* S₂V₃ in R32: PET-OMat-S (machine-learned potential) elastic constant C44 65.99 GPa, Poisson's ratio (Hill average) 0.340, longitudinal speed of sound in a polycrystal 6.341 km/s, transverse speed of sound in a polycrystal 3.122 km/s, elastic Debye temperature 429.2 K
* AuIn₃Ni₄ in P6̄m2: PBE magnetic moment 0.22 μB/atom